TaW2 (Fmmm, no. 69), (001) surface plane, 6.8 Å film | WC (remark: doubtful: it includes the strain energy of another functional's geometry) | specific surface energy 3.74 J/m^2
Zr2N (P4_2/mnm, no. 136), (100) surface plane, 13.4 Å film | CHGNet 0.3.0 (machine-learned potential) | specific surface energy 1.23 J/m^2
theta-TaN (P-6m2), (11-20) surface, 7.4 Å film | MACE-MPA-0 (machine-learned potential) | specific surface energy 2.68 J/m^2
PtPdSi2 (Pmn2_1, no. 31), (010) surface plane, 11.1 Å film | DFT-PBE (remark: doubtful: it includes the strain energy of another functional's geometry) | specific surface energy 1.47 J/m^2
Si2CGe (P3m1, no. 156), (11-20) surface plane, 5.2 Å film | DFT-PBE | specific surface energy 0.56 J/m^2
ordered InP0.5As0.5 (R3m, no. 160), (11-20) surface plane, 6.4 Å film | PBE+D3(BJ) | specific surface energy 0.77 J/m^2
Zn2SSe (P3m1), (11-20) surface, 3.9 Å film | PET-OMat-S (machine-learned potential) | specific surface energy 0.24 J/m^2
PtNiAl2 (I4/mmm, no. 139), (100) surface plane, 6.2 Å film | SevenNet-0 (machine-learned potential) | specific surface energy 1.13 J/m^2
zinc-blende InN, (110) surface plane, 7.1 Å film | DFT-PBE | specific surface energy 1.25 J/m^2
AlCu (P-6m2, no. 187), (11-20) surface plane, 6.9 Å film | DFT (LDA) (remark: doubtful: it includes the strain energy of another functional's geometry) | specific surface energy 1.29 J/m^2
hcp Ru (P6_3/mmc, no. 194), (0001) surface plane, 4.2 Å film | LDA (VWN) (remark: doubtful: it includes the strain energy of another functional's geometry) | specific surface energy 3.11 J/m^2
rock-salt SiC, (001) surface plane, 4.1 Å film | DFT-PBE | specific surface energy 1.39 J/m^2; vs measured: SiC (phase not stated): mean surface energy 2.8 J/m² (ceramic)
TiAu4 (I4/m), (110) surface, 4.6 Å film | SevenNet-0 (machine-learned potential) | specific surface energy 0.67 J/m^2
TiAl4 (R-3m, no. 166), (11-20) surface plane, 5.9 Å film | DFT-PBEsol (remark: doubtful: it includes the strain energy of another functional's geometry) | specific surface energy 1.32 J/m^2
Al5P2As3 (I-4m2), (100) surface, 4.0 Å film | r2SCAN+D4 (remark: doubtful: it includes the strain energy of another functional's geometry) | specific surface energy 0.83 J/m^2
fluorite-type CoSi2 (Fm-3m), (110) surface, 9.4 Å film | DFT (LDA) (remark: doubtful: it includes the strain energy of another functional's geometry) | specific surface energy 2.10 J/m^2
corundum-type Ti2O3 (R-3c, no. 167), (0001) surface plane, 9.3 Å film | PW91 (remark: doubtful: it includes the strain energy of another functional's geometry) | specific surface energy 1.56 J/m^2
TaAs2 (C2/m, no. 12), (001) surface plane, 6.7 Å film | optB88-vdW (remark: doubtful: it includes the strain energy of another functional's geometry) | specific surface energy 1.91 J/m^2
LiF (Fm-3m, no. 225), (110) surface plane, 4.3 Å film | LDA (VWN) (remark: doubtful: it includes the strain energy of another functional's geometry) | specific surface energy 1.06 J/m^2; vs measured: LiF (Fm-3m): surface energy 0.34 J/m² (experimental)
BAlN2 (Pmn2_1, no. 31), (010) surface plane, 20.2 Å film | DFT (r2SCAN) (remark: doubtful: it includes the strain energy of another functional's geometry) | specific surface energy 6.13 J/m^2
double perovskite Cs2NaInCl6, (110) surface plane, 14.8 Å film | PBEsol+D3 (remark: doubtful: it includes the strain energy of another functional's geometry) | specific surface energy 0.37 J/m^2
WCoAl (P3_112, no. 151), (0001) surface plane, 6.4 Å film | EAM (force field) | specific surface energy 1.64 J/m^2
Al2PAs (R3m), (11-20) surface, 11.8 Å film | DFT (LDA) (remark: doubtful: it includes the strain energy of another functional's geometry) | specific surface energy 0.97 J/m^2
CoNiAl2 (P21), (100) surface, 13.8 Å film | DFT (LDA) (remark: doubtful: it includes the strain energy of another functional's geometry) | specific surface energy 2.27 J/m^2